Within RPBE, a 3-atom Sn cluster on bare RuAl(110) (unreacted with the surface) (remark: the same calculation in r2SCAN+rVV10 missed its lab check) is found to have an energy of the heaped or upright form less the flat-lying form of 1.57 eV.
a cluster of 2 Au atoms on a MoSe<sub>2</sub> monolayer (unreacted with the surface) was studied in rev-vdW-DF2 (remark: the same calculation in r2SCAN+rVV10 missed its lab check), where its energy of the heaped or upright form less the flat-lying form equals -0.30 eV.
a supported niobium cluster of 6 atoms on uncovered CoSi<sub>2</sub>(111) (Si-Co-Si trilayer-terminated) (unreacted with the surface) was studied in RPBE (remark: the same calculation in r2SCAN+rVV10 missed its lab check; a larger cell may hold a lower, longer shape; the flat form isn't level), where its energy of the heaped or upright form less the flat-lying form equals -0.23 eV.
a supported Au_6 cluster on bare InP(110) (unreacted with the surface) was studied in DFT-PBEsol (remark: the same calculation in r2SCAN+rVV10 missed its lab check; rests on an intact structure that is metastable against reacting with the surface; the flat form isn't level), where its energy of the heaped or upright form less the flat-lying form equals 0.45 eV.